compound  symmetry  case  theory  remark  theoretical electronic band gap [eV]
Co2SnU2  P4/mbm, tetragonal  -  r2SCAN+SOC  doubtful  0.0
S3TiV  P2_1/m, monoclinic  (010) surface, 9.7 Å film  DFT-PBEsol  -  0.0
PtTi2  -  film, in (100) orientation,, about 8 Å thick, with Rh for the outermost Pt  HISS  -  0.0
AgFPbTe  P4/nmm, tetragonal  -  DFT-PBEsol  -  0.8
As2In2Mg  P6_3/mmc, hexagonal  (10-10) surface, 10.5 Å film  DFT-HSE06  -  0.0
ZrCr6Ge6  P6/mmm  (10-11) surface, 3.8 Å film  DFT-HSE06  -  0.0
HfSc2Zn6Zr3  I4mm, tetragonal  -  DFT-HSE06  -  0.0
Be2Mg4S3Se2Te  Cm, monoclinic  -  N12-SX  -  2.7
L21 GaNi2Ta  -  (110) surface, 8.4 Å film  r2SCAN+rVV10  -  0.0
La4InGa3  R-3m  (11-20) surface, 13.3 Å film  HSE12s  -  0.0
BrF3Fr6H2  Cm, monoclinic  -  DFT-HSE06  -  3.5
CoFe4Zr5  P4/mmm, tetragonal  (110) surface, 8.9 Å film  DFT-PBEsol  -  0.0